DFT results

When Ti₈IrPd₃ in P4/mmm is calculated with r2SCAN, the E_form is -0.5 eV atom⁻¹.